DFT results

We ran PBE on PbCdTe2 (P3m1) and found that its hole eff. mass (directional harmonic avg.) is 0.521 m₀, its elastic tensor component C<sub>11</sub> is 35.43 GPa, its elastic tensor component C<sub>12</sub> is 19.16 GPa, its elastic tensor component C<sub>13</sub> is 20.18 GPa and its elastic tensor component C<sub>33</sub> is 38.85 GPa.

When Ga₄TeSeS₂ (P3m1, trigonal) is calculated with PBE+D3(BJ), the hole eff. mass (directional harmonic avg.) is 0.246 m₀, the arithmetic mean of the Voigt and Reuss shear moduli is 20.63 GPa, the Hill-averaged Young's modulus is 50.96 GPa, the elastic tensor component C<sub>11</sub> is 93.53 GPa and the elastic tensor component C<sub>12</sub> is 25.53 GPa.

We ran LDA on RbGeI3 (P21/m) and found that its hole eff. mass (directional harmonic avg.) is 0.960 m₀.

We ran rev-vdW-DF2 on WSeTe (P-6m2) and found that its hole eff. mass (directional harmonic avg.) is 0.638 m₀.